Calculated properties

We ran r2SCAN meta-GGA on KZr2CO2 (P-3m1) (wavelength: 633, thickness: 10) and found that its lowest principal plasma energy is 0.48 eV, its transparency bandwidth above the lowest plasmon energy is 0.45 eV, its reflectance R at λ = 633 nm is 13 %, its LSPR quality factor −ε′/ε″ (λ = 633 nm) is 0.00, its CIE 1976 lightness (L*) is 54 and its CIELAB red–green component is -7.

We ran r2SCAN+rVV10 on Ca2Tl5N (P-3m1) (wavelength: 633, thickness: 10) and found that its lowest principal plasma energy is 0.19 eV, its reflectance R at λ = 633 nm is 69 %, its LSPR quality factor −ε′/ε″ (λ = 633 nm) is 0.81, its CIE 1976 lightness (L*) is 85, its CIELAB red–green component is 1 and its colour coordinate b* is -1.

When InTeY (P4/nmm) is calculated with r2SCAN+rVV10, the lowest principal plasma energy is 4.08 eV, the α_sol (flat surface) is 46 % and the LSPR quality factor −ε′/ε″ (λ = 800 nm) is 0.50.

We ran r2SCAN meta-GGA on Mg₇PSr₂ (P-3) (wavelength: 633, thickness: 10) and found that its lowest principal plasma energy is 0.46 eV, its intermediate-to-maximum principal plasma frequency ratio is 1, its reflectance R at λ = 633 nm is 83 %, its LSPR quality factor −ε′/ε″ (λ = 633 nm) is 0.95, its CIE 1976 lightness (L*) is 93 and its CIELAB red–green component is -1.

When Sr2CaPd3P3 (P-62m) is calculated with r2SCAN meta-GGA, the lowest principal plasma energy is 1.84 eV, the α_sol (flat surface) is 49 %, the LSPR quality factor −ε′/ε″ (λ = 800 nm) is 1.29, the reflectance R at λ = 800 nm is 60 %, the visible light transmittance of a film 10 nm thick is 54 % and the reflectivity difference ΔR between polarisations at λ = 800 nm is 58 points.

We ran DFT (PBEsol) on BaInSn₄ (P6/mmm) (wavelength: 800, thickness: 10) and found that its lowest principal plasma energy is 4.28 eV, its intermediate-to-maximum principal plasma frequency ratio is 1, its reflectance R at λ = 800 nm is 74 %, its LSPR quality factor −ε′/ε″ (λ = 800 nm) is 0.74, its CIE 1976 lightness (L*) is 88 and its CIELAB red–green component is 0.00.

When SrPtB (P-6m2) (wavelength: 532, thickness: 10) is calculated with DFT (PBEsol), the lowest principal plasma energy is 1.65 eV, the reflectance R at λ = 532 nm is 58 %, the LSPR quality factor −ε′/ε″ (λ = 532 nm) is 0.28, the CIE 1976 lightness (L*) is 79, the CIELAB red–green component is -7 and the colour coordinate b* is 0.00.

We ran r2SCAN+rVV10 on ZrSnTe (P4/nmm) (wavelength: 633, thickness: 10) and found that its lowest principal plasma energy is 0.84 eV, its reflectance R at λ = 633 nm is 48 %, its LSPR quality factor −ε′/ε″ (λ = 633 nm) is 0.00, its CIE 1976 lightness (L*) is 75, its CIELAB red–green component is 1 and its colour coordinate b* is 0.00.

When SrTl₃ (Pm-3m) (wavelength: 532, thickness: 10) is calculated with DFT (PBEsol), the lowest principal plasma energy is 7.21 eV, the intermediate-to-maximum principal plasma frequency ratio is 1, the reflectance R at λ = 532 nm is 82 %, the LSPR quality factor −ε′/ε″ (λ = 532 nm) is 2.45, the CIE 1976 lightness (L*) is 93 and the CIELAB red–green component is -1.

We ran DFT (PBE) on AlTa₈ (I4/mmm) (wavelength: 633, thickness: 10) and found that its lowest principal plasma energy is 3.61 eV, its energy of the lowest plasmon mode is 20.72 eV, its reflectance R at λ = 633 nm is 63 %, its LSPR quality factor −ε′/ε″ (λ = 633 nm) is 0.38, its CIE 1976 lightness (L*) is 81 and its CIELAB red–green component is 1.

When Cl₂Rb₃ (R-3m) is calculated with r2SCAN meta-GGA, the lowest principal plasma energy is 0.03 eV, the α_sol (flat surface) is 67 %, the LSPR quality factor −ε′/ε″ (λ = 633 nm) is 0.00, the reflectance R at λ = 633 nm is 16 %, the reflectivity difference ΔR between polarisations at λ = 633 nm is 46 points and the intermediate-to-maximum principal plasma frequency ratio is 1.

We ran DFT (PBEsol) on CaGaZn (P-6m2) (wavelength: 574, thickness: 10) and found that its lowest principal plasma energy is 4.19 eV, its reflectance R at λ = 574 nm is 62 %, its LSPR quality factor −ε′/ε″ (λ = 574 nm) is 0.82, its CIE 1976 lightness (L*) is 82, its CIELAB red–green component is 2 and its colour coordinate b* is 15.